[r2SCAN+rVV10] Ag₂SiTe₂Se [Imm2, #44], (112) surface: surface energy per unit area = 0.30 J m-2